Calculated properties

Compound  Space group  System  Theory  Remark  Result
(11-20) RhCo3Ni2 surface  P3m1, No. 156  slab thickness = 3.8 Å  PBEsol  -  average nearest-neighbour interatomic distance 2.329 Å; height difference between the highest and lowest nuclei in the film 2.573 Å; minimum nearest-neighbour distance 2.245 Å
PdNi4  -  (100)-oriented film, approx. thickness: 7 Å, orientation: {211} (parent cubic basis), substitution: Co for outermost Ni  PBEsol  -  average nearest-neighbour interatomic distance 2.391 Å; thickness between the outermost atoms 6.097 Å; first-neighbor distance from a substitutional site to the film's host atoms 2.334 Å
(010) ScAlGe surface  Cmcm, No. 63  slab thickness = 9.8 Å  r²SCAN  -  average nearest-neighbour interatomic distance 2.724 Å; height difference between the highest and lowest nuclei in the film 8.130 Å; minimum nearest-neighbour distance 2.685 Å
(11-20) NaBeP surface  P63/mmc, No. 194  slab thickness = 3.7 Å  HSE06  -  average nearest-neighbour interatomic distance 2.244 Å; height difference between the highest and lowest nuclei in the film 3.351 Å; minimum nearest-neighbour distance 1.989 Å
(001) UCuO4 surface  P21/c, No. 14  slab thickness = 11.4 Å  r²SCAN  -  average nearest-neighbour interatomic distance 1.920 Å; height difference between the highest and lowest nuclei in the film 9.895 Å; minimum nearest-neighbour distance 1.899 Å
(001) VW2Si6 surface  C222, No. 21  slab thickness = 19.3 Å  r²SCAN  -  average nearest-neighbour interatomic distance 2.479 Å; height difference between the highest and lowest nuclei in the film 17.34 Å; minimum nearest-neighbour distance 2.413 Å
MgInSnBi  -  (110) film, about 7 Å thick (on the ordered crystal's own axes), with Pb for the outermost In  PBEsol  -  average nearest-neighbour interatomic distance 3.134 Å; thickness between the outermost atoms 4.922 Å; first-neighbor distance from a substitutional site to the film's host atoms 3.154 Å
MgYAu2  P63/mmc  (10-10) surface, 12.0 Å film  r²SCAN  -  average nearest-neighbour interatomic distance 2.781 Å; height difference between the highest and lowest nuclei in the film 10.46 Å; minimum nearest-neighbour distance 2.703 Å
SrIrCoSi2  I-4m2  (100) surface, 6.0 Å film  r²SCAN  -  average nearest-neighbour interatomic distance 2.461 Å; height difference between the highest and lowest nuclei in the film 4.702 Å; minimum nearest-neighbour distance 2.213 Å
(010) Mg2La3In4 surface  C2/m, No. 12  slab thickness = 7.4 Å  r²SCAN  -  average nearest-neighbour interatomic distance 3.070 Å; height difference between the highest and lowest nuclei in the film 5.389 Å; minimum nearest-neighbour distance 2.876 Å
Au6Ag5In  Immm  (001) surface, 6.1 Å film  r²SCAN  -  average nearest-neighbour interatomic distance 2.876 Å; height difference between the highest and lowest nuclei in the film 4.296 Å; minimum nearest-neighbour distance 2.845 Å
(110) Mg2SeTe surface  P4/mmm, No. 123  slab thickness = 8.6 Å  HSE06  -  average nearest-neighbour interatomic distance 2.754 Å; height difference between the highest and lowest nuclei in the film 6.294 Å; minimum nearest-neighbour distance 2.586 Å
(010) Sr2FeTaO6 surface  P21/c, No. 14  slab thickness = 8.4 Å  HSE06  not the ground state  average nearest-neighbour interatomic distance 2.021 Å; height difference between the highest and lowest nuclei in the film 7.623 Å; minimum nearest-neighbour distance 1.774 Å
(110) NaCl-type erbium monosulfide surface  -  slab thickness = 9.7 Å  PBEsol  not the ground state  average nearest-neighbour interatomic distance 2.692 Å; height difference between the highest and lowest nuclei in the film 7.832 Å; minimum nearest-neighbour distance 2.628 Å
YAu2In  -  (11-20) film, about 9 Å thick (on the ordered crystal's own axes), with Pt for the outermost Au  PBEsol  -  average nearest-neighbour interatomic distance 2.767 Å; thickness between the outermost atoms 7.480 Å; first-neighbor distance from a substitutional site to the film's host atoms 2.713 Å
(10-10) Sc3ZnAl3Ge2 surface  P-62m, No. 189  slab thickness = 17.6 Å  r²SCAN  -  average nearest-neighbour interatomic distance 2.634 Å; height difference between the highest and lowest nuclei in the film 16.25 Å; minimum nearest-neighbour distance 2.534 Å